Relaxed structures from a DFT study of a Ga dangling bond (backed by three As) near the interface of Al2O3 on In0.5Ga0.5As(110)

They can include metastable forms and reference structures, such as a clean host or a free molecule. Learned potentials proposed many of the starting structures, and made any amorphous part.

A reaction's end (Al60As54Ga30H5In24O90, charge +1), relaxed in r2SCAN:
263
Lattice="11.849 0 0 0 12.4576 0 0.4713 -0.3127 30.4117" pbc="T T T"
As 1.676 4.163 0.094
As 1.635 8.269 0.152
As 7.347 8.272 0.169
As 1.656 0.03 0.279
As 7.811 4.151 0.425
Ga 3.108 6.236 0.451
Ga 9.057 1.906 0.656
Ga 8.88 6.465 0.661
Ga 8.928 10.024 0.735
Ga 2.808 2.148 0.813
Ga 2.751 10.335 0.761
As 7.723 12.285 0.793
H 8.54 12.299 2.069
In 0.236 4.165 2.305
In 0.285 8.254 2.408
In 6.123 4.206 2.488
As 10.449 6.232 2.535
In 6.055 8.25 2.453
In 0.179 12.395 2.46
As 10.502 2.067 2.608
As 4.473 2.157 2.594
As 4.438 6.202 2.552
As 4.407 10.299 2.57
As 10.461 10.275 2.624
In 5.851 -0.024 2.683
As 1.705 4.164 4.529
As 1.743 -0.013 4.589
As 7.625 -0.009 4.645
Ga 9.02 2.067 4.626
As 7.686 4.156 4.597
Ga 3.135 6.2 4.627
Ga 9.056 6.235 4.611
As 1.754 8.264 4.591
As 7.654 8.289 4.556
Ga 9.014 10.361 4.638
Ga 3.074 2.102 4.65
Ga 3.08 10.354 4.653
In 0.131 4.154 6.623
In 0.136 8.303 6.648
In 0.144 0.006 6.663
In 6.066 0.009 6.745
As 4.469 2.087 6.7
As 10.389 2.073 6.692
In 6.087 4.154 6.683
As 4.481 6.218 6.692
As 10.392 6.231 6.693
In 6.078 8.293 6.655
As 4.486 10.376 6.68
As 10.394 10.387 6.686
As 1.741 0.015 8.749
As 1.726 4.17 8.72
Ga 3.096 6.243 8.729
As 1.732 8.321 8.736
As 7.681 8.317 8.74
Ga 3.102 10.392 8.718
Ga 9.037 10.399 8.749
As 7.678 0.018 8.806
Ga 3.091 2.102 8.751
Ga 9.041 2.091 8.774
As 7.68 4.163 8.774
Ga 9.039 6.244 8.77
As 4.503 10.398 10.748
In 12 0.025 10.834
As 4.479 2.105 10.814
In 12.003 4.173 10.816
As 4.484 6.245 10.777
In 6.084 8.314 10.812
In 12.006 8.339 10.834
As 10.391 10.409 10.816
In 6.068 0.033 10.873
As 10.402 2.106 10.854
In 6.089 4.178 10.856
As 10.413 6.254 10.852
Ga 3.133 6.262 12.819
Ga 3.183 10.409 12.804
Ga 8.974 10.443 12.835
As 1.777 -0.006 12.909
Ga 3.128 2.089 12.869
Ga 9.028 2.119 12.923
As 1.785 4.179 12.883
Ga 9.05 6.285 12.923
As 1.782 8.347 12.899
As 7.66 8.329 12.915
As 7.64 0.083 12.972
As 7.672 4.212 12.968
As 4.657 10.501 14.781
In 11.903 -0.041 14.889
In 12.006 4.209 14.923
As 4.421 6.265 14.92
As 10.293 10.374 14.886
As 4.498 2.11 14.987
As 10.477 2.115 14.955
In 6.052 4.2 15.049
As 10.47 6.312 14.998
In 6.051 8.305 14.991
In 12.035 8.455 14.989
In 6.304 0.079 15.258
Ga 2.614 2.352 16.514
Ga 2.693 6.584 16.636
Ga 3.216 10.527 16.702
As 1.734 0.112 16.939
Ga 8.9 10.311 16.932
As 7.928 3.906 16.96
Ga 9.035 6.086 16.992
As 1.474 4.428 17.227
As 7.565 8.108 17.153
As 1.585 8.694 17.162
Ga 9.605 1.868 17.276
As 7.816 0.067 17.447
H 4.219 10.779 17.917
H 7.153 4.077 18.251
O 3.596 6.56 18.316
O 10.295 9.97 18.291
H 4.21 0.904 18.498
O 10.896 2.811 18.454
O 9.974 5.533 18.882
O 10.483 0.466 19.061
Al 11.329 4.431 19.149
O 3.621 1.196 19.208
O 5.004 3.971 19.191
Al 10.927 11.312 19.236
Al 2.045 0.01 19.346
Al 3.802 5.201 19.387
Al 3.824 7.769 19.58
Al 7.001 8.409 19.611
O 5.106 8.971 19.556
Al 9.707 9.057 19.717
O 8.014 9.84 19.682
O 0.756 11.117 19.699
O 8.721 7.623 19.88
Al 11.182 1.793 19.98
O 6.223 11.522 20.096
Al 4.076 2.667 20.161
O 2.77 4.001 20.229
O 3.136 11.134 20.235
O 1.157 1.316 20.289
Al 8.985 5.995 20.274
Al 4.817 10.545 20.342
O 0.678 5.595 20.4
O 2.249 8.238 20.366
O 5.955 2.252 20.533
Al 6.273 3.964 20.457
O 4.497 6.426 20.521
Al 1.811 9.976 20.507
O 7.341 5.348 20.568
O 11.27 8.483 20.644
Al 6.289 0.606 20.846
O 10.892 3.545 20.76
O 10.043 10.684 20.777
Al 8.068 11.134 20.797
Al 0.738 7.295 20.91
O 8.027 0.452 21.15
O 6.648 7.907 21.383
Al 1.657 4.536 21.513
Al 5.9 6.28 21.624
O 10.679 1.129 21.709
O 3.522 2.142 21.789
Al 1.841 1.723 21.859
O 5.417 4.455 21.939
O 9.808 5.876 21.891
Al 11.148 9.882 21.989
O 5.162 0.347 22.115
O 1.153 9.897 22.147
O 4.945 10.12 22.114
Al 9.014 1.341 22.253
Al 10.18 4.139 22.278
O 7.736 10.415 22.415
O 1.094 3.144 22.54
O 8.721 3.072 22.626
Al 6.423 9.197 22.567
O 2.608 5.373 22.729
O 0.533 6.987 22.71
O 1.401 0.429 23.002
Al 10.599 7.08 23.039
Al 11.449 0.353 23.099
Al 4.805 1.907 23.084
O 5.167 6.55 23.192
O 10.394 8.808 23.183
O 11.009 11.171 23.308
Al 4.72 11.526 23.273
Al 4.309 4.976 23.381
O 8.931 0.368 23.734
Al 1.936 9.61 23.722
O 11.098 4.326 23.761
O 2.856 8.121 23.827
O 6.436 1.885 23.922
Al 1.938 6.556 23.931
Al 7.934 11.322 23.977
Al 7.572 3.227 24.138
O 4.278 3.372 24.11
O 4.07 0.669 24.231
O 6.102 8.685 24.2
O 3.188 10.824 24.162
O 6.232 11.616 24.199
Al 0.439 2.941 24.349
O 11.165 1.495 24.404
Al 4.492 7.608 24.426
Al 2.319 0.522 24.54
Al 10.689 9.969 24.612
O 6.918 4.701 24.652
O 10.096 6.657 24.656
O 3.565 5.977 24.928
O 0.668 9.617 24.917
O 2.048 2.2 24.98
O 8.835 10.191 24.968
Al 5.961 0.564 25.331
Al 9.479 1.208 25.262
Al 11.205 5.279 25.305
O 8.8 2.851 25.371
O 0.876 6.347 25.403
Al 3.681 2.745 25.639
O 12.068 3.789 25.906
Al 6.525 8.465 25.92
O 7.704 0.383 25.981
Al 3.309 10.986 26.006
O 2.023 -0.257 26.076
O 7.495 6.967 26.086
O 4.789 8.137 26.148
Al 9.244 6.986 26.188
Al 6.83 5.262 26.286
O 4.927 11.437 26.32
O 5.024 1.768 26.38
O 10.75 10.285 26.376
Al 3.751 5.566 26.665
O 2.965 3.945 26.78
O 10.16 5.596 26.792
O 2.499 9.667 26.842
Al 0.631 9.912 26.781
Al 8.962 10.055 26.803
O 10.06 1.356 26.911
O 7.112 9.776 26.942
O 5.348 5.377 27.07
Al 8.964 3.007 27.174
Al 1.154 6.783 27.152
Al 1.3 3.632 27.319
O 9.429 8.331 27.305
O 2.872 6.919 27.447
O 7.71 4.267 27.488
Al 3.707 8.524 27.55
O 12.123 8.241 27.587
Al 5.744 10.697 27.718
Al 7.914 0.295 27.753
O 0.931 1.924 27.849
Al 1.744 0.265 27.886
O 0.707 5.248 27.97
O 0.476 11.404 27.984
O 9.06 11.415 28.002
Al 4.962 1.178 28.122
O 3.399 0.506 28.23
O 6.272 -0.163 28.324
Al 11.072 1.806 28.261
O 8.005 1.953 28.284
O 10.387 3.457 28.332
Al 10.826 5.166 28.381
O 4.708 9.557 28.503
Al 10.649 8.22 28.639
Al 10.707 11.44 28.811
Al 6.927 3.294 28.871
O 5.407 2.538 29.081
O 10.494 6.575 29.37
O 10.687 0.666 29.525
O 10.577 9.774 29.51
H 4.659 5.938 29.723

A reaction's end (Al60As54Ga30H5In24O90, charge +1), relaxed in r2SCAN:
263
Lattice="11.849 0 0 0 12.4576 0 0.4713 -0.3127 30.4117" pbc="T T T"
As 1.662 4.141 0.118
As 1.628 8.246 0.165
As 7.35 8.271 0.174
As 1.643 0.001 0.291
As 7.812 4.153 0.43
Ga 3.098 6.209 0.468
Ga 9.061 1.911 0.651
Ga 8.886 6.466 0.665
Ga 8.926 10.034 0.731
Ga 2.779 2.117 0.843
Ga 2.738 10.312 0.787
As 7.72 12.288 0.793
H 8.533 12.302 2.072
In 0.228 4.138 2.329
In 0.278 8.229 2.418
In 6.118 4.178 2.493
As 10.443 6.208 2.548
In 6.053 8.222 2.459
In 0.173 12.368 2.474
As 10.492 2.04 2.621
As 4.462 2.129 2.613
As 4.434 6.174 2.566
As 4.403 10.269 2.589
As 10.452 10.251 2.632
In 5.844 12.407 2.687
Ga 9.011 2.024 4.638
As 1.698 4.123 4.555
As 7.674 4.112 4.609
Ga 3.129 6.159 4.642
Ga 9.045 6.191 4.623
As 1.747 8.224 4.602
As 7.644 8.246 4.57
Ga 9.003 10.319 4.645
As 1.736 12.404 4.605
Ga 3.068 2.061 4.678
Ga 3.074 10.313 4.673
As 7.613 12.406 4.655
In 0.123 4.098 6.648
In 0.134 -0.048 6.675
As 4.455 2.034 6.739
As 10.377 2.018 6.71
In 6.077 4.096 6.699
As 4.47 6.161 6.711
As 10.38 6.173 6.71
In 0.122 8.248 6.652
In 6.068 8.235 6.67
As 4.476 10.32 6.704
As 10.381 10.334 6.695
In 6.054 -0.043 6.757
Ga 3.081 6.169 8.747
As 1.719 8.248 8.74
Ga 3.087 10.321 8.74
As 1.73 -0.054 8.763
As 7.664 -0.05 8.82
Ga 3.079 2.035 8.801
Ga 9.03 2.021 8.795
As 1.707 4.099 8.756
As 7.665 4.09 8.797
Ga 9.027 6.169 8.79
As 7.671 8.245 8.756
Ga 9.024 10.33 8.757
In 11.987 -0.055 10.841
As 4.471 6.157 10.793
In 6.072 8.222 10.826
In 11.983 8.25 10.825
As 4.5 10.316 10.769
As 10.376 10.326 10.824
In 6.05 -0.032 10.883
As 4.448 2.026 10.888
As 10.383 2.021 10.886
In 6.07 4.086 10.877
In 11.993 4.085 10.863
As 10.392 6.163 10.88
Ga 3.13 6.152 12.84
Ga 3.167 10.306 12.814
Ga 8.938 10.341 12.829
As 1.779 -0.094 12.909
As 1.775 4.08 12.933
Ga 9.018 6.166 12.948
As 1.773 8.239 12.883
As 7.632 8.223 12.938
As 7.615 -0.021 12.981
Ga 3.133 2.003 12.992
Ga 9.005 2.029 12.956
As 7.628 4.105 13.004
In 11.846 -0.104 14.818
As 4.647 10.396 14.838
As 4.406 6.145 14.95
In 11.928 8.301 14.882
As 10.277 10.286 14.854
As 10.457 2.049 14.994
In 12.067 4.085 15.025
As 10.441 6.146 15.011
In 6.036 8.178 15.028
As 4.474 2.002 15.141
In 6.046 4.077 15.127
In 6.295 0.047 15.273
Ga 2.768 10.3 16.314
Ga 2.657 6.418 16.651
As 1.621 -0.07 16.916
Ga 8.931 10.263 16.919
Ga 2.844 2.06 17.014
As 7.942 3.822 17.007
Ga 9.034 6.014 17.036
As 1.422 8.486 17.121
As 7.587 8.059 17.164
Ga 9.639 1.762 17.341
As 1.509 4.263 17.31
As 7.837 -0.017 17.424
H 4.495 11.593 17.822
H 5.233 11.648 17.943
H 7.165 3.978 18.3
O 3.566 6.622 18.317
O 10.332 9.988 18.285
O 10.856 2.835 18.471
O 3.381 1.454 18.902
O 9.976 5.553 18.876
O 10.475 0.502 19.016
O 4.975 4.052 19.145
Al 11.348 4.455 19.139
Al 10.96 11.349 19.213
Al 2.091 0.136 19.297
Al 3.784 5.273 19.403
O 5.091 9.068 19.493
Al 3.833 7.84 19.562
Al 7.029 8.447 19.593
Al 9.731 9.099 19.721
O 8.04 9.876 19.667
O 0.773 11.19 19.729
O 8.747 7.662 19.889
Al 11.166 1.83 19.985
Al 4.011 2.677 20.008
O 3.191 11.221 20.149
O 6.268 11.548 20.107
O 2.764 4.079 20.238
O 1.102 1.355 20.283
Al 8.985 6.027 20.27
O 2.261 8.338 20.332
O 5.922 2.283 20.433
Al 6.236 4.002 20.408
O 0.683 5.676 20.408
Al 4.849 10.603 20.364
O 7.331 5.386 20.54
O 4.503 6.505 20.511
Al 1.855 10.082 20.514
O 11.284 8.541 20.649
Al 6.303 0.662 20.799
O 10.917 3.598 20.764
O 10.057 10.742 20.761
Al 8.085 11.184 20.776
Al 0.762 7.373 20.909
O 8.038 0.514 21.121
O 6.64 7.966 21.351
Al 1.653 4.601 21.511
Al 5.912 6.321 21.599
O 10.66 1.173 21.692
O 3.532 2.139 21.688
Al 1.843 1.776 21.82
O 5.424 4.5 21.915
O 9.808 5.925 21.888
Al 11.169 9.944 21.976
O 5.193 0.383 22.083
O 1.184 9.959 22.145
O 4.945 10.162 22.115
Al 9.002 1.395 22.247
Al 10.187 4.191 22.271
O 7.746 10.463 22.399
O 1.121 3.193 22.537
O 8.725 3.128 22.619
Al 6.437 9.242 22.553
O 2.615 5.435 22.723
O 0.551 7.059 22.711
O 1.404 0.484 22.975
Al 4.798 1.954 23.017
Al 10.612 7.137 23.025
Al 11.454 0.408 23.074
O 5.184 6.594 23.171
O 10.405 8.866 23.169
O 11.023 11.225 23.299
Al 4.731 11.584 23.263
Al 4.319 5.021 23.354
O 8.93 0.417 23.721
O 11.114 4.38 23.746
Al 1.951 9.653 23.719
O 2.876 8.169 23.825
O 6.432 1.939 23.888
Al 1.952 6.608 23.928
Al 7.943 11.366 23.961
Al 7.568 3.281 24.124
O 4.259 3.405 24.056
O 3.194 10.876 24.15
O 4.07 0.718 24.18
O 6.126 8.725 24.184
O 6.242 11.667 24.188
Al 0.451 2.987 24.329
O 11.165 1.549 24.379
Al 4.513 7.645 24.411
Al 2.325 0.559 24.51
O 10.114 6.711 24.646
Al 10.699 10.018 24.6
O 6.894 4.739 24.655
O 3.591 6.018 24.917
O 0.678 9.66 24.909
O 2.049 2.233 24.972
O 8.845 10.244 24.958
Al 9.485 1.261 25.244
Al 5.98 0.632 25.298
Al 11.221 5.329 25.29
O 8.799 2.903 25.357
O 0.895 6.391 25.4
Al 3.682 2.786 25.599
O 12.078 3.833 25.887
Al 6.542 8.507 25.907
O 7.709 0.443 25.966
Al 3.315 11.026 25.992
O 2.033 -0.213 26.056
O 7.51 7.008 26.074
O 4.806 8.18 26.13
Al 9.259 7.029 26.179
O 5.016 1.806 26.349
Al 6.836 5.307 26.288
O 4.929 11.476 26.307
O 10.759 10.318 26.368
Al 3.767 5.606 26.655
O 2.979 3.984 26.754
O 10.18 5.641 26.781
O 2.507 9.705 26.83
Al 0.639 9.945 26.772
Al 8.972 10.095 26.793
O 10.073 1.407 26.891
O 7.122 9.82 26.929
O 5.361 5.435 27.084
Al 8.973 3.05 27.162
Al 1.169 6.82 27.152
Al 1.312 3.667 27.292
O 9.437 8.371 27.301
O 2.888 6.961 27.438
O 7.722 4.311 27.484
Al 3.723 8.563 27.529
O 12.133 8.277 27.586
Al 7.915 0.337 27.738
Al 5.748 10.737 27.701
O 0.935 1.964 27.833
Al 1.747 0.308 27.85
O 0.728 5.277 27.963
O 0.482 11.447 27.97
O 9.068 11.461 27.987
Al 4.958 1.217 28.098
O 3.394 0.546 28.233
O 6.275 -0.12 28.307
Al 11.076 1.848 28.252
O 8.02 1.992 28.272
O 10.394 3.498 28.324
Al 10.843 5.203 28.37
O 4.721 9.591 28.488
Al 10.656 8.252 28.635
Al 10.713 11.476 28.802
Al 6.937 3.328 28.86
O 5.414 2.579 29.045
O 10.503 6.605 29.366
O 10.689 0.704 29.515
O 10.577 9.809 29.503
H 4.647 5.907 29.739

A reaction's end (Al60As54Ga30H5In24O90, charge +1), relaxed in HSE06:
263
Lattice="11.849 0 0 0 12.4576 0 0.4713 -0.3127 30.4117" pbc="T T T"
As 1.588 4.044 0.187
As 1.577 8.148 0.223
As 7.366 8.217 0.177
As 7.831 4.086 0.415
As 1.554 12.332 0.363
Ga 3.043 6.102 0.51
Ga 9.094 1.866 0.629
Ga 8.906 6.409 0.659
Ga 8.938 10.006 0.718
As 7.743 12.248 0.824
Ga 2.653 1.994 0.932
Ga 2.679 10.212 0.878
H 8.535 12.264 2.118
In 0.178 4.061 2.397
In 6.087 4.083 2.469
In 0.233 8.146 2.468
In 6.043 8.136 2.458
In 0.118 12.276 2.548
As 4.419 2.04 2.629
As 4.417 6.089 2.583
As 10.403 6.13 2.588
As 4.387 10.174 2.634
As 10.456 1.959 2.654
As 10.408 10.165 2.668
In 5.809 12.325 2.685
As 1.655 4.038 4.602
As 7.605 4.019 4.615
Ga 8.979 6.102 4.647
As 1.707 8.137 4.636
As 7.574 8.154 4.605
Ga 8.947 1.935 4.66
Ga 3.027 1.974 4.709
Ga 3.096 6.071 4.666
Ga 3.038 10.225 4.719
Ga 8.936 10.225 4.667
As 1.694 12.315 4.653
As 7.548 12.315 4.671
As 10.315 1.924 6.738
In 6.012 4.003 6.711
In 11.907 4.006 6.68
As 10.317 6.08 6.731
In 5.998 8.143 6.707
In 11.908 8.153 6.667
As 10.318 10.237 6.715
In 11.915 12.314 6.7
As 4.393 1.942 6.777
As 4.41 6.066 6.752
As 4.415 10.229 6.767
In 5.987 12.323 6.774
Ga 2.988 1.941 8.83
Ga 8.956 1.925 8.828
As 1.611 4.004 8.802
As 7.589 3.993 8.812
Ga 2.999 6.071 8.785
Ga 8.95 6.074 8.808
As 1.63 8.149 8.765
As 7.587 8.148 8.798
Ga 3.003 10.222 8.802
Ga 8.943 10.232 8.774
As 1.64 12.306 8.793
As 7.583 12.313 8.842
As 4.397 6.054 10.827
In 11.879 8.146 10.836
As 4.407 10.214 10.845
As 10.277 10.227 10.849
As 4.355 1.931 10.91
As 10.282 1.919 10.947
In 5.978 3.974 10.878
In 11.888 3.99 10.905
As 10.281 6.061 10.912
In 5.978 8.131 10.867
In 5.946 12.325 10.887
In 11.885 12.303 10.856
Ga 8.805 10.25 12.839
Ga 8.842 6.033 12.947
Ga 3.054 6.067 12.881
As 1.686 8.136 12.867
Ga 3.093 10.191 12.923
As 1.733 12.272 12.878
As 7.455 -0.132 13.018
Ga 3.03 1.935 13.014
Ga 8.871 1.908 13.017
As 1.666 4.007 12.98
As 7.463 3.968 13.043
As 7.501 8.126 13.002
In 11.788 8.125 14.787
As 10.256 10.203 14.784
In 11.835 12.268 14.761
As 10.387 1.915 15.032
In 11.91 4.019 15.04
As 10.249 6.04 14.973
As 4.291 6.08 15.024
As 4.407 10.229 15.045
In 5.952 8.124 15.144
As 4.307 1.902 15.205
In 5.898 3.995 15.199
In 6.071 -0.124 15.284
Ga 2.494 6.342 16.713
Ga 2.695 9.895 16.78
Ga 8.967 10.187 16.849
As 7.871 3.803 16.992
As 1.551 12.166 16.958
Ga 2.673 2.04 17.086
Ga 8.927 6.034 17.068
As 0.989 8.183 17.092
As 7.813 -0.15 17.284
As 1.321 4.184 17.349
As 7.563 8.127 17.293
Ga 9.555 1.664 17.363
H 3.43 9.597 18.205
O 10.434 10.105 18.226
H 7.151 3.852 18.324
O 3.506 6.696 18.284
Al 11.511 11.509 18.474
O 10.482 2.835 18.585
H 6.277 12.089 18.64
O 10.619 0.466 18.854
O 3.369 1.57 18.869
O 9.929 5.706 18.904
Al 11.165 4.421 19.046
O 5.034 4.217 19.082
Al 2.234 0.165 19.355
Al 3.848 5.431 19.433
Al 3.867 8.036 19.397
O 5.615 12.219 19.389
O 5.217 9.147 19.495
Al 7.039 8.729 19.745
Al 10.193 9.21 19.707
O 0.853 11.188 19.74
Al 4.118 2.801 19.933
O 8.858 8.101 19.919
Al 11.134 1.791 19.972
O 2.873 4.161 20.208
O 7.21 10.413 20.218
O 1.121 1.361 20.272
O 6.035 2.457 20.347
Al 6.321 4.199 20.323
Al 9.009 6.374 20.279
Al 5.092 10.737 20.281
O 3.298 11.34 20.259
O 4.577 6.711 20.427
O 2.395 8.471 20.364
O 7.391 5.623 20.479
O 0.912 5.861 20.491
Al 6.363 0.798 20.602
Al 1.992 10.184 20.569
O 11.145 3.717 20.714
O 11.504 8.605 20.721
O 10.01 10.578 20.871
Al 0.997 7.489 21.005
O 8.032 0.498 21.084
Al 8.409 11.2 21.176
Al 1.767 4.693 21.474
O 6.786 8.069 21.461
O 10.506 1.247 21.625
O 3.685 2.175 21.606
Al 5.937 6.494 21.561
Al 1.982 1.842 21.735
O 5.485 4.67 21.819
O 9.935 6.126 21.834
O 5.353 0.376 21.933
Al 11.271 10.022 22.033
O 5.098 10.261 22.049
Al 10.386 4.376 22.162
O 1.27 10.052 22.181
Al 8.758 1.569 22.307
O 1.284 3.253 22.458
O 8.961 3.364 22.568
Al 6.587 9.407 22.622
O 7.898 10.624 22.744
O 2.715 5.456 22.766
O 0.704 7.213 22.803
Al 11.506 0.528 22.901
O 1.49 0.557 22.88
Al 5.045 1.999 22.868
Al 10.757 7.253 23.049
Al 4.787 11.656 23.128
O 6.842 2.169 23.177
O 5.231 6.673 23.157
Al 4.447 5.067 23.324
O 10.535 8.971 23.262
O 11.094 11.362 23.301
O 11.339 4.556 23.636
Al 1.996 9.695 23.733
O 9.008 0.599 23.816
O 2.962 8.245 23.905
O 4.509 3.413 24.008
Al 7.729 3.48 23.961
Al 2.076 6.652 23.964
O 4.216 0.779 24.076
O 3.226 10.972 24.105
O 11.377 1.72 24.202
Al 0.663 3.129 24.189
O 6.177 8.786 24.222
O 6.162 11.672 24.201
Al 7.929 11.631 24.319
Al 2.437 0.592 24.408
Al 4.607 7.703 24.422
O 6.934 4.796 24.649
O 10.2 6.756 24.633
Al 10.749 10.17 24.65
O 2.194 2.289 24.861
O 3.699 6.052 24.929
O 0.757 9.821 24.952
Al 9.853 1.561 25.062
O 8.929 10.393 25.089
Al 11.335 5.396 25.245
O 8.885 3.015 25.279
O 1.002 6.434 25.428
Al 5.704 0.277 25.543
Al 3.798 2.812 25.509
O 12.181 3.869 25.786
O 7.476 0.225 25.946
Al 6.606 8.527 25.931
Al 3.267 10.985 25.939
O 2.159 -0.112 26.014
O 7.587 7.032 26.067
Al 9.34 7.045 26.165
O 4.877 8.191 26.166
Al 6.899 5.343 26.285
O 4.967 1.713 26.358
O 4.869 11.363 26.397
O 10.824 10.286 26.459
O 3.069 3.987 26.692
Al 3.852 5.62 26.654
O 10.283 5.662 26.742
O 10.15 1.458 26.76
Al 0.688 9.926 26.815
O 2.546 9.689 26.852
Al 9.029 10.088 26.863
O 7.152 9.815 27.003
Al 9.005 3.061 27.091
O 5.438 5.441 27.106
Al 1.388 3.673 27.194
Al 1.242 6.808 27.185
O 9.48 8.355 27.328
O 7.79 4.328 27.457
O 2.959 6.949 27.468
Al 3.779 8.548 27.547
O 12.197 8.258 27.616
Al 7.873 0.299 27.672
Al 1.801 0.357 27.782
O 0.973 1.993 27.756
Al 5.762 10.678 27.809
O 0.798 5.238 27.943
O 0.561 11.492 27.937
O 9.094 11.505 27.983
O 8.032 1.968 28.13
Al 4.942 1.243 28.167
Al 11.113 1.865 28.182
O 6.243 -0.132 28.331
O 10.414 3.499 28.262
Al 10.904 5.191 28.334
O 3.389 0.573 28.356
O 4.739 9.535 28.573
Al 10.708 8.233 28.65
Al 7.004 3.325 28.806
Al 10.767 11.487 28.756
O 5.471 2.625 29.004
O 10.715 0.726 29.441
O 10.548 6.57 29.353
O 10.602 9.82 29.475
H 4.574 5.801 29.758
